Calculated properties

We ran DFT-r2SCAN on Mg15Hf (P-6m2) and found that its ωp is 3.72 eV, its rms electron group velocity at EF is 5.13 ×10⁵ m/s, its ρλ is 20.9 ×10⁻¹⁶ Ω m², its minimum plasma frequency is 2.87 eV, its plasma frequency along the direction where it is highest is 4.08 eV and its resistivity–mean free path product along the best axis is 17.7 ×10⁻¹⁶ Ω m².
When Sr2CaTi3O9 (Fmm2) is calculated with DFT-r2SCAN, the mean Bader basin volume V_Bader of Sr is 15.1 Å3, the mean Bader basin volume V_Bader of Ca is 12.0 Å3, the mean Bader basin volume V_Bader of Ti is 6.7 Å3 and the mean Bader basin volume V_Bader of O is 12.6 Å3.
When LiV3Co4Sb4 (I-42m) is calculated with DFT-r2SCAN, the Co quadrupolar coupling constant CQ (absolute value) is 37.7 MHz and the highest-frequency Co NQR line is 8.04 MHz.
We ran DFT-r2SCAN on YCu2Al5 (Immm) and found that its elastic modulus c44 is 64.2 GPa, its elastic modulus c55 is 66.8 GPa and its elastic modulus c66 is 73.6 GPa.
We ran DFT-r2SCAN on CeSeS (Immm) and found that its closest Se–Se contact distance is 2.70 Å and its first-neighbor distance r(Ce–S) is 2.78 Å.
When Lu2CI2 (P-3m1) is calculated with r2SCAN+rVV10, the me* (∥ ab) is 0.32 m_0 and the electron effective mass along [001] is 3.3 m_0.
We ran DFT-r2SCAN on CaLaPd5Sn2 (P4/mmm) and found that its bandgap calculated with spin–orbit coupling (SOC) is 0.00 eV.
We ran DFT-r2SCAN on LaRh2Ge2 (P4/nmm) and found that its elastic modulus c11 is 205 GPa, its elastic modulus c12 is 99.1 GPa, its elastic modulus c13 is 114 GPa, its elastic modulus c33 is 197 GPa, its elastic modulus c44 is 57.3 GPa and its elastic modulus c66 is 40.7 GPa.
We ran DFT-r2SCAN on CaY4Pd5 (P4/mmm) and found that its interband part of Im ε(ω) at a photon energy of 3 eV is 5.3 and its interband part of Im ε(ω) at a photon energy of 5 eV is 9.3.
We ran r2SCAN+rVV10 on NaInSnCl4 (P21/m) and found that its In quadrupolar coupling constant CQ (absolute value) is 217 MHz, its highest-frequency In NQR line is 36.0 MHz, its Vzz at the Sn nucleus is -20.8 ×10²¹ V/m² and its tin electric field gradient (EFG) asymmetry parameter is 0.42.
We ran DFT-r2SCAN on Mg5Sn6 (C2/m) and found that its DOS at EF is 0.37 per eV per atom.
We ran r2SCAN+U on Na5CeO4 (C2/m) and found that its volume is 17 Å3/atom.
When C2H4BrN3 (P21/c) is calculated with r2SCAN+rVV10 shifted to the HSE06 gap, the static index of refraction (electronic only) is 1.71, the electronic part of the relative permittivity (εel) is 2.92, the refractive index at a wavelength of 589 nm is 1.74, the static electronic birefringence is 0.206, the birefringence Δn at 589 nm is 0.220 and the Abbe number Vd is 39.
When PtAuTeO6 (C2/c) is calculated with DFT-r2SCAN, the first-neighbor distance r(Te–O) is 1.92 Å, the first-neighbor distance r(Pt–O) is 1.99 Å and the first-neighbor distance r(Au–O) is 2.17 Å.
When Na2AcAlH8 (P2/m) is calculated with DFT-r2SCAN, the mean Bader basin volume V_Bader of Na is 8.9 Å3, the mean Bader basin volume V_Bader of Ac is 24.9 Å3, the mean Bader basin volume V_Bader of Al is 4.5 Å3 and the mean Bader basin volume V_Bader of H is 11.5 Å3.
We ran DFT-r2SCAN on Y4RhSeS2 (P2/m) and found that its DOS at EF is 0.61 per eV per atom.
When Zr6CuZn (Pm-3) is calculated with DFT-r2SCAN, the logarithmic volume derivative of the magnetic moment is 3.41 and the bulk modulus −V(∂P/∂V) is 102 GPa.
We ran DFT-r2SCAN on Sr2PtCu3 (Pmm2) and found that its closest Cu–Cu contact distance is 2.41 Å, its first-neighbor distance r(Pt–Cu) is 2.49 Å, its first-neighbor distance r(Sr–Cu) is 3.20 Å and its first-neighbor distance r(Sr–Pt) is 3.20 Å.
When Sc6PTe3S2 (C2/m) is calculated with DFT-r2SCAN, the mean Bader basin volume V_Bader of Sc is 11.6 Å3, the mean Bader basin volume V_Bader of P is 28.5 Å3, the mean Bader basin volume V_Bader of Te is 35.9 Å3 and the mean Bader basin volume V_Bader of S is 26.3 Å3.
We ran r2SCAN+rVV10 on Rb2N2Te (C2/c) and found that its average net Bader charge per Rb atom is 0.79 e, its average net Bader charge per N atom is -0.09 e and its average net Bader charge per Te atom is -1.39 e.
We ran r2SCAN+U on CsCu3Zn2V2O10Cl (C2) and found that its volume is 16 Å3/atom.
When Ba2Sr6RhAu (Fm-3m) is calculated with DFT-r2SCAN, the Ba spin moment magnitude (with SOC) is 0.15 μB, the Rh spin moment magnitude (with SOC) is 0.19 μB and the net spin moment μS from a spin-orbit calculation is 1.08 μB per formula unit.
We ran DFT-r2SCAN on CaNb2Ru3 (P4/mmm) and found that its L* is 79, its CIE 1976 a* coordinate is 1, its color parameter b* is -1 and its chroma C* is 1.
We ran DFT-r2SCAN on Ti4Ta2Al3C3 (C2/c) and found that its n(C 2p) per atom summed over filled states is 3.3 and its occupied C 2p band center relative to the Fermi level is -4.00 eV.
We ran r2SCAN+U on Mn3O5F (C2/m) and found that its saturation magnetization is 1.32 T and its spin polarisation at the Fermi level is 100 %.
We ran DFT-r2SCAN on Li2SrGeO2S2 (C2) and found that its volume is 17 Å3/atom.
We ran r2SCAN+U on Ba3FeF9 (Pnma) and found that its volume is 17 Å3/atom.
We ran DFT-r2SCAN on PdAu (C2/m) and found that its intensity reflection coefficient at 450 nm is 53 %, its intensity reflection coefficient at 550 nm is 58 %, its intensity reflection coefficient at 633 nm is 62 % and its intensity reflection coefficient at 650 nm is 63 %.
We ran r2SCAN+U on CaNi2O4 (Cmcm) and found that its calcium 3d density of states at the Fermi energy per eV per calcium atom is 0.024, its nickel 3d density of states at the Fermi energy per eV per nickel atom is 0.17 and its oxygen 2p density of states at the Fermi energy per eV per oxygen atom is 0.20.
When CaFe2O4-type NaRh2O4 is calculated with DFT-r2SCAN, the interband part of Im ε(ω) at a photon energy of 3 eV is 6.9 and the interband part of Im ε(ω) at a photon energy of 5 eV is 6.4.
We ran r2SCAN+rVV10 on PCl3 (Pnma) and found that its valence-band separation Ev1 − Ev2 is 0.00 eV.
When MgAgIn (P-62m) is calculated with DFT-r2SCAN, the In quadrupolar coupling constant CQ (absolute value) is 113 MHz and the highest-frequency In NQR line is 18.5 MHz.